First-principles data

Formula; Case; Theory; Remark; Result
C_O with added H near the a-Al2O3/a-InGaZn4O7 interface; 1.9 Å into the a-InGaZn4O7 from interface 1; r2SCAN meta-GGA; "one site in one model; includes a wider rearrangement of the stack; not checked against measurements"; "E_bind of H (isolated-atom reference, positive = stable against loss of the atom), same charge +3 with and without the atom 2.40 eV; E_bind of H (isolated-atom reference, positive = stable against loss of the atom), same charge +1 with and without the atom 3.11 eV; E_bind of H (isolated-atom reference, positive = stable against loss of the atom), same charge -1 with and without the atom 2.68 eV"
substitutional N on the Si sublattice with added H, close to the interface of SiO2 on Si(001) (model 2); 0.8 Å into the a-SiO2 from interface 1; HSE06 hybrid DFT; "one site in one model; includes a wider rearrangement of the stack; its rebonding leaves an atom further out short of a bond; its depth differs with its charge; not checked against measurements"; "E_bind of H (isolated-atom reference, positive = stable against loss of the atom), same charge +1 with and without the atom 2.16 eV; H binding energy with respect to the isolated atom, Fermi energy at the valence-band edge of Si (positive if binding is favourable) 3.33 eV; E_bind (isolated H atom reference, E_F = E_V + E_g/2 of Si, > 0 if bound) 3.89 eV"
missing O atom with H added, near the boundary of amorphous HfO2 on amorphous SiO2; 1.5 Å into the a-SiO2 from interface 1; r2SCAN meta-GGA; "one site in one model; the passivant doesn't stay bonded at the defect; its depth differs with its charge; not checked against measurements"; E_bind of H (isolated-atom reference, positive = stable against loss of the atom), E_F at the amorphous HfO2 VBM 3.92 eV
H-decorated V_N near the interface between SiO2 and the polar GaN surfaces; interface 2 (SiO2 on N-polar GaN(000-1)), 5.9 Å into the GaN; HSE06 hybrid DFT; "one site in one model; an unsure charge correction; the passivant doesn't stay bonded at the defect; its depth differs with its charge; not checked against measurements"; "E_bind of H (isolated-atom reference, positive = stable against loss of the atom), same charge +3 with and without the atom 2.49 eV; E_bind(H) (relative to the isolated atom, ε_F at the VBM of GaN, positive if exothermic) 3.24 eV"
N_O with added H near the a-SiO2/a-InGaZnO4 interface; 6.5 Å into the a-InGaZnO4 from interface 1; HISS; "one site in one model; includes a wider rearrangement of the stack; its depth differs with its charge; not checked against measurements"; E_bind of H (isolated-atom reference, positive = stable against loss of the atom), same charge +1 with and without the atom 3.58 eV